Calculated properties

## ScCu₄Sn (F4̄3m), neutral Sn-site vacancy (V_Sn), Sn-rich
r2SCAN meta-GGA results
remark: ends as Cu on Sn's site beside a vacancy of Cu
unrelaxed formation energy: 1.04 eV
change of net moment: 0.0 μB

## (101̄0)-oriented Zr₅AlSb₃ surface (P6₃/mcm), Sb termination above Zr
r2SCAN meta-GGA results
work function: 4.13 eV

## BaAl₄S₇ (Pmn2₁), Al self-interstitial (Alᵢ)
r²SCAN with HSE06 band edges results
remark: further charges may be stable
emission width at 300 K (hole capture at charge +1): 0.48 eV

## La3AlO6 (Cmc21), (110) surface, ending in O over La and O, from the bulk band edges
r2SCAN meta-GGA results
ionization energy: 5.00 eV

## MgCuAs (P4/nmm), As-site C (C_As)
HSE06 hybrid DFT results
transition level above valence band (0/-1): 0.00 eV
transition level below conduction band (0/-1): 0.23 eV

## rutile HfO2 (P42/mnm), O vacancy
r²SCAN with HSE06 band edges results
remark: further charges may be stable
unpaired electrons (charge +2): 0.00
unpaired electrons (charge +1): 1
unpaired electrons (charge 0): 0.00

## pyrochlore Lu₂Sn₂O₇, Sn-site Sb (Sb_Sn), defect formation energy minimized over growth conditions
r²SCAN with HSE06 band edges results
formation energy with Fermi level at valence band top (charge +1): -3.17 eV
formation energy with Fermi level at valence band top (charge -1): 4.47 eV

## ZnSe, Br migration by the interstitial mechanism, zinc-blende, charge -1
RPA+ on HSE06's orbitals results
remark: this method missed its lab check
migration barrier (in all three dimensions): 0.25 eV

## (001)-oriented BaCoF₅ surface (P2₁2₁2₁), 2 F termination above BaF
r²SCAN+U results
tensile surface stress averaged over directions: 0.7 N/m

## (110)-oriented CeCr₄Al₈ surface (I4/mmm), 2 Cr termination above 2 Al and, on the other side, 2 Al termination above 2 Al and CeCr₂
r2SCAN meta-GGA results
mean surface energy: 1.72 J/m²
mean tensile surface stress averaged over directions: 1.0 N/m

## MgGaF₅ (C222₁), Mg-site Al (Al_Mg)
r²SCAN with HSE06 band edges results
remark: further charges may be stable
unpaired electrons (charge +1): 0.00
unpaired electrons (charge 0): 1

## (0001)-oriented CaAs₂O₆ surface (P3̄1m), half a layer of Ca termination above 3 O, from the bulk band edges
HSE06 hybrid DFT results
ionization energy: 5.72 eV